Computed values

Crystal, Space group, Case, Theory, Result
SrLaPt4, No. 12, -, SG4, D(E) averaged from about 0.4 eV below to about 0.4 eV above E_F 0.651 states/eV per atom
IrSn, No. 63, -, hybrid DFT (HSE06), D(E) averaged from about 0.4 eV below to about 0.4 eV above E_F 0.322 states/eV per atom; largest normal-mode wavenumber at the simulation cell's Brillouin-zone center 205.7 1/cm
Hf3MoSe5Te3, No. 156, -, MS2, D(E) averaged from about 0.4 eV below to about 0.4 eV above E_F 0.389 states/eV per atom
AgPt, No. 129, "(2,2) superlattice", MS-B86bl, D(E) averaged from about 0.4 eV below to about 0.4 eV above E_F 0.797 states/eV per atom
ordered Nb3Mo0.5W1.5, No. 38, -, hybrid DFT (HSE06), D(E) averaged from about 0.4 eV below to about 0.4 eV above E_F 0.739 states/eV per atom; formation energy referenced to the I4/mmm phases of Nb3Mo2 and Nb3W2 0.903 meV per atom
Zn2Sn2AsBi2Sb, No. 1, -, DFT (r2SCAN), D(E) averaged from about 0.4 eV below to about 0.4 eV above E_F 0.060 states/eV per atom; largest normal-mode wavenumber at the simulation cell's Brillouin-zone center 226.0 1/cm; formation energy referenced to the C2 phases of Zn2Sn2AsSb3 and Zn2Sn2AsBi3 -0.538 meV per atom
Zr3TiSe2Te6, No. 10, "(001) biaxial strain, ε = +2%", r2SCAN+D3(BJ), D(E) averaged from about 0.4 eV below to about 0.4 eV above E_F 0.296 states/eV per atom; E_strain 4.699 meV per atom; direction-averaged in-plane stress σ_ip (positive for tension) 1.258 GPa
SrAgAs, No. 187, -, hybrid DFT (HSE06), D(E) averaged from about 0.4 eV below to about 0.4 eV above E_F 0.089 states/eV per atom; largest normal-mode wavenumber at the simulation cell's Brillouin-zone center 206.3 1/cm